Computed values

| Formula | System | Theory | Remark | q(EF = E_VBM), Si [e] | Thermodynamically stable charge state for EF at the Si CBM [e] |
|---|---|---|---|---|---|
| a Si dangling bond (backed by two Si and one O) near the interface of HfO2/SiO2 on Si(001) | 0.5 Å into the Si from interface 4, the lower (001) face of Si against SiO2 | HSE | one site in one model; shallow levels aren't counted | 1 | -1 |